{"compound": "DyNiB4", "space_group": "I4/mmm, #139", "method": "r²SCAN", "% change in a per 1% change in cell volume": 0.35, "percent change in lattice parameter c per 1% change in volume": 0.31}
{"compound": "Fe3Al2B2", "space_group": "Cmmm, #65", "method": "r²SCAN", "% change in a per 1% change in cell volume": 0.26, "relative change in lattice constant b (%) for a volume expansion of 1%": 0.48, "percent change in lattice parameter c per 1% change in volume": 0.25}
{"compound": "α-MoGe2", "method": "r²SCAN", "% change in a per 1% change in cell volume": 0.36, "relative change in lattice constant b (%) for a volume expansion of 1%": 0.36, "percent change in lattice parameter c per 1% change in volume": 0.28}
{"compound": "trigonal Y2O2S", "method": "r²SCAN", "% change in a per 1% change in cell volume": 0.32, "percent change in lattice parameter c per 1% change in volume": 0.35}
{"compound": "Ti3SnO8", "space_group": "P2, #3", "method": "r²SCAN", "% change in a per 1% change in cell volume": 0.30, "relative change in lattice constant b (%) for a volume expansion of 1%": 0.42, "percent change in lattice parameter c per 1% change in volume": 0.28}
{"compound": "MnPdAs", "space_group": "P-62m, #189", "method": "r²SCAN", "% change in a per 1% change in cell volume": 0.30, "percent change in lattice parameter c per 1% change in volume": 0.40}
{"compound": "rhombohedral perovskite LaNiO3", "method": "r2SCAN+U", "remark": "In frozen waves, with the same functional and other k-points, the mode nearest to the one at 80 cm⁻¹ lies at 66, so that frequency is doubtful", "% change in a per 1% change in cell volume": 0.35, "percent change in lattice parameter c per 1% change in volume": 0.30}
{"compound": "Sb10Se3", "space_group": "R-3m, #166", "method": "r2SCAN+rVV10", "% change in a per 1% change in cell volume": 0.09, "percent change in lattice parameter c per 1% change in volume": 0.82}
{"compound": "alpha-MoB2", "space_group": "P6/mmm, #191", "method": "r²SCAN", "% change in a per 1% change in cell volume": 0.27, "percent change in lattice parameter c per 1% change in volume": 0.46}
{"compound": "Ti6CN", "space_group": "P-31c, #163", "method": "r²SCAN", "% change in a per 1% change in cell volume": 0.35, "percent change in lattice parameter c per 1% change in volume": 0.31}
{"compound": "Na2Zn(OH)4", "space_group": "P2_1/c, #14", "method": "r²SCAN", "% change in a per 1% change in cell volume": 0.35, "relative change in lattice constant b (%) for a volume expansion of 1%": 0.38, "percent change in lattice parameter c per 1% change in volume": 0.34}
{"compound": "Y2Ge3", "space_group": "Immm", "method": "r²SCAN", "% change in a per 1% change in cell volume": 0.33, "relative change in lattice constant b (%) for a volume expansion of 1%": 0.42, "percent change in lattice parameter c per 1% change in volume": 0.25}